Calculated properties

We ran PBE on wurtzite CdS in P63mc and found that its conduction-band effective mass is 0.13 m₀. As measured, it has an electron mass of 0.21 m_e (average weighted mass).